Simulation summary

Formula & Symmetry & Functional & ΔE$_f$ [eV per atom] \\
\hline
Gd2FeB4 & Ibam & PBE+U & 0.1 \\